Calculated properties

With r2SCAN, we obtain for CaCuP (space group P-6m2) a DOS at E_F of 0.28 per eV per atom.